DFT results

GGA-PBEsol gives mercury(II) selenide (HgSe) [P3₁21] (lattice fixed to that of HgS) a mean distance to the nearest neighbour of 2.737 Å and a mean distance from the Se site to its 6 nearest neighbours of 2.737 Å. GGA-PBEsol gives GaN₃ScY [P3m1] (lattice fixed to that of YScInN₃) a mean distance to the nearest neighbour of 2.301 Å and a mean distance from the Ga site to its 6 nearest neighbours of 2.273 Å. GGA-PBEsol predicts that a 2D slab of MoSTe has a mean distance to the nearest neighbour of 2.516 Å, a height between the outermost atoms of 3.972 Å, a lattice constant a of 3.249 Å, a lattice constant b of 5.588 Å and a mean distance from the Mo site to its first shell of neighbours of 2.414 Å. GGA-PBEsol predicts that potassium triiodide (KI₃) [I4/mmm] (lattice fixed to that of RbI₃) has a mean distance to the nearest neighbour of 3.350 Å and a mean distance from the K site to its 4 nearest neighbours of 3.350 Å. GGA-PBE predicts that ordered PtGe₀.₅Si₀.₅ [Pm] (lattice fixed to that of Ni₂GeSi) has a mean distance to the nearest neighbour of 2.350 Å and a mean distance from the Pt site to its first shell of neighbours of 2.522 Å. GGA-PBE gives Co₉NbTaTi [Amm2] (-4.5% axial strain along [001] at fixed cross-section) a mean distance to the nearest neighbour of 2.436 Å, a shortest distance from Ti to its first shell of neighbours of 2.428 Å and a longest distance from Ti to its first shell of neighbours of 2.568 Å. GGA-PBEsol gives AlSnSr [P6̄m2] (lattice fixed to that of SrAlGe) a mean distance to the nearest neighbour of 2.783 Å and a mean distance from the Sn site to its 3 nearest neighbours of 2.475 Å. GGA-PBEsol predicts that AsBaFe₂P [I4mm] ((110)-plane biaxial strain: +3%, cell clamped out of plane) has a mean distance to the nearest neighbour of 2.455 Å, a shortest distance from Ba to its first shell of neighbours of 3.368 Å and a longest distance from Ba to its first shell of neighbours of 4.317 Å. GGA-PBEsol predicts that BaBi₄CaMn₂ [P4mm] ((100)-plane biaxial strain: +2%, cell clamped out of plane) (remark: not the ground state) has a mean distance to the nearest neighbour of 3.083 Å, a shortest distance from Ca to its first shell of neighbours of 3.403 Å and a longest distance from Ca to its first shell of neighbours of 3.515 Å. GGA-PBEsol predicts that AlBaHSi [P3m1] ((0001)-plane biaxial strain: -2.4%, cell clamped out of plane) has a mean distance to the nearest neighbour of 2.108 Å, a shortest distance from H to its first shell of neighbours of 1.741 Å and a longest distance from H to its first shell of neighbours of 1.741 Å. PBE+D3(BJ) gives MoReS₂Se₂ [P6̄m2] ((0001)-plane biaxial strain: +1.6%, cell clamped out of plane) a mean distance to the nearest neighbour of 2.475 Å, a shortest distance from Se to its first shell of neighbours of 2.535 Å and a longest distance from Se to its first shell of neighbours of 2.535 Å. GGA-PBE gives Ir₂Pd [I4/mmm] (-3% axial strain along [001] at fixed cross-section) a mean distance to the nearest neighbour of 2.677 Å, a shortest distance from Ir to its first shell of neighbours of 2.640 Å and a longest distance from Ir to its first shell of neighbours of 2.755 Å. GGA-PBEsol gives KMoS₂ [P1̄] (+2% axial strain along [100] at fixed cross-section) a mean distance to the nearest neighbour of 2.550 Å, a shortest distance from S to its first shell of neighbours of 2.362 Å and a longest distance from S to its first shell of neighbours of 2.606 Å. GGA-PBEsol predicts that NdVO3 [Pm-3m] (on the lattice of NdCrO3) has a mean distance to the nearest neighbour of 2.059 Å and a mean distance from the V site to its 6 nearest neighbours of 1.902 Å. GGA-PBE predicts that Hf3SiO8 [C2/m] (+2% biaxial strain in the (010) plane, other dimensions held) has a mean distance to the nearest neighbour of 1.950 Å, a shortest distance from O to its first shell of neighbours of 1.840 Å and a longest distance from O to its first shell of neighbours of 2.114 Å. r²SCAN predicts that a 2D slab of O₄Sn₃Zn has a mean distance to the nearest neighbour of 2.086 Å, a height between the outermost atoms of 2.382 Å, a lattice constant a of 3.981 Å, a lattice constant b of 7.317 Å and a mean distance from the Zn site to its 4 nearest neighbours of 1.996 Å. GGA-PBEsol gives D0a MoNi₃ ([010]–[001] shear strain: +0.75%) a mean distance to the nearest neighbour of 2.475 Å, a shortest distance from Ni to its first shell of neighbours of 2.468 Å and a longest distance from Ni to its first shell of neighbours of 2.560 Å. GGA-PBE predicts that Al₂GeO₇Si [Cm] (lattice fixed to that of Sc₂GeSiO₇) has a mean distance to the nearest neighbour of 1.762 Å and a mean distance from the Al site to its 6 nearest neighbours of 2.150 Å. GGA-PBE gives zinc germanium dinitride (ZnGeN₂) [Pna2₁] (lattice fixed to that of ZnSiN₂) a mean distance to the nearest neighbour of 1.860 Å and a mean distance from the Ge site to its 4 nearest neighbours of 1.828 Å. GGA-PBE gives caesium tetrachloropalladate(II) (Cs₂PdCl₄) [P4/mmm] (lattice fixed to that of Tl₂PdCl₄) a mean distance to the nearest neighbour of 2.620 Å and a mean distance from the Cs site to its 8 nearest neighbours of 3.356 Å. r²SCAN predicts that Mg4TiSnO8 [F-43m] (+3% shear strain between [110] and [001]) has a mean distance to the nearest neighbour of 1.945 Å, a shortest distance from Mg to its first shell of neighbours of 2.043 Å and a longest distance from Mg to its first shell of neighbours of 2.114 Å. GGA-PBE predicts that NiAs-type manganese monotelluride ((0001)-plane biaxial strain: +2.4%, cell clamped out of plane) has a mean distance to the nearest neighbour of 2.911 Å, a shortest distance from Te to its first shell of neighbours of 2.911 Å and a longest distance from Te to its first shell of neighbours of 2.911 Å. GGA-PBEsol gives Ge₃Si₄Sn₅ [P3m1] (-4.5% axial strain along [11̄00] at fixed cross-section) a mean distance to the nearest neighbour of 2.485 Å, a shortest distance from Ge to its first shell of neighbours of 2.415 Å and a longest distance from Ge to its first shell of neighbours of 2.628 Å. GGA-PBEsol predicts that a sheet of ReSSe has a mean distance to the nearest neighbour of 2.438 Å, a height between the outermost atoms of 3.464 Å, a lattice constant a of 3.056 Å and a mean distance from the Re site to its 6 nearest neighbours of 2.475 Å. GGA-PBE predicts that CuPt-ordered GaP₀.₅As₀.₅ (+3% axial strain along [0001] at fixed cross-section) has a mean distance to the nearest neighbour of 2.443 Å, a shortest distance from P to its first shell of neighbours of 2.433 Å and a longest distance from P to its first shell of neighbours of 2.434 Å. GGA-PBEsol gives elemental erbium (Er) [Fm3̄m] (+1.6% axial strain along [001] at fixed cross-section) a mean distance to the nearest neighbour of 3.500 Å, a shortest distance from Er to its first shell of neighbours of 3.500 Å and a longest distance from Er to its first shell of neighbours of 3.528 Å. GGA-PBEsol gives tantalum(III) nitride (TaN) [P6₃/mmc] (lattice fixed to that of MoN) a mean distance to the nearest neighbour of 2.160 Å and a mean distance from the Ta site to its 6 nearest neighbours of 2.160 Å. GGA-PBEsol predicts that CaClPSr [Pmmm] (lattice fixed to that of SrCaPBr) has a mean distance to the nearest neighbour of 2.928 Å and a mean distance from the Cl site to its 6 nearest neighbours of 3.020 Å. GGA-PBEsol gives AlCuP₂Sb₂ [C2] (lattice fixed to that of CuAlAs₂P₂) a mean distance to the nearest neighbour of 2.352 Å and a mean distance from the Sb site to its 4 nearest neighbours of 2.567 Å. GGA-PBEsol predicts that GeSb₂Se₄ [R3̄m] ([112̄0]–[0001] shear strain: +2.25%) has a mean distance to the nearest neighbour of 2.740 Å, a shortest distance from Sb to its first shell of neighbours of 2.791 Å and a longest distance from Sb to its first shell of neighbours of 2.820 Å. GGA-PBE predicts that N₂OTi₂ [Cc] ((001)-plane biaxial strain: -3.6%, cell clamped out of plane) has a mean distance to the nearest neighbour of 1.859 Å, a shortest distance from N to its first shell of neighbours of 1.832 Å and a longest distance from N to its first shell of neighbours of 2.231 Å. GGA-PBEsol predicts that Ba₂NbO₆Zr [P4/mmm] ((100)-plane biaxial strain: -2.4%, cell clamped out of plane) has a mean distance to the nearest neighbour of 2.176 Å, a shortest distance from Zr to its first shell of neighbours of 2.013 Å and a longest distance from Zr to its first shell of neighbours of 2.062 Å.